DFT results

crystal  space group  theory  remark  formation energy [eV per atom]
Sr2AgAs  R-3m  TM  -  -0.59
VCrB  Ima2, orthorhombic  LAK  doubtful: it includes the strain energy of another functional's geometry  -0.29
In₄P₂AsSb  R3m, rhombohedral  r2SCAN  -  -0.30
K₂InGaH₄  Amm2, orthorhombic  PBEsol  -  -0.20